Computed values

Calculations on Bi4GeSnTe8 (Cm) with HSE06@PBE (remark: doubtful: the step to a band edge, which was taken from another method's bands, may not hold here) yield a theoretical band gap of 0.20 eV.

With SevenNet-0 (machine-learned potential), we obtain for the AlN6Sc5(100) surface (C2/m) (d_slab = 14.2 Å) a surface energy of 2.22 J/m2.

Calculations on the L12 NiPt3(111) surface (Pm-3m) (d_slab = 4.5 Å) with DFT-PBE (remark: not the ground state) yield a work function of 5.45 eV.

Calculations on the InN(11-20) surface (d_slab = 9.0 Å) with r2SCAN+D3(BJ) yield an electron affinity of 4.94 eV. When InN (P63mc) is measured, the electron affinity is 5.8 eV (approximate).